NaPdGa [Pnma] by r2SCAN → width of the energy window where the principal components of Re ε differ in sign 0.00 eV, chroma √(a*² + b*²) 7, lightness index L* 85, color coordinate a* 1, b* 7, lowest plasma energy Ep over electric-field directions 3.98 eV
NaPdIn2 [P4/mmm, No. 123] by r2SCAN → formation energy per atom -0.4 eV/atom